Calculated properties

In experiments on Ag (Fm-3m), the mean surface energy is 1.14 J/m² (crystal-vapour). According to r2SCAN+SOC, a (311)-oriented surface of fcc silver (12.2-Å-thick slab) (remark: doubtful: it includes the strain energy of another functional's geometry) has a surface formation energy of 1.08 J m-2. At the MACE-MPA-0 (machine-learned potential) level, Ir2 Te2 Y7 in Imm2, #44 shows a compression modulus of 68 GPa. At the r²SCAN level, Ag1 O4 Sr1 V1 in P21/m, #11 (remark: doubtful: it relaxed to a cell whose proportions differ from the given one's by over 8%) shows a calculated widest gap in the density of states around E_F of 2.904 eV and a calculated energy gap between occupied and unoccupied states of 2.904 eV. At the r²SCAN level, In substituting for Si in Mg1 O4 Si1 Zn1 in C2/m, #12 (1 of 4 replaced) shows a total spin magnetic moment of the cell of 1 μB and a maximum local spin moment of 0.264 μB.